Calculated properties

Within r2SCAN with HSE06 band edges, a Hf₅Si₃/Si (001) Schottky junction (remark: this method failed its lab check) is found to have an n-type Schottky barrier of 0.27 eV and a p-type Schottky barrier of 0.85 eV. Within r2SCAN, silver contact on GaAs, Ag(110)/GaAs(110), with magnesium on the gallium site at the interface (2.2×10¹⁴ per cm²) (remark: an idealized interface; this method failed its lab check on Si and Ge) is found to have an electron Schottky barrier height of 0.72 eV and a p-type SBH of 0.24 eV.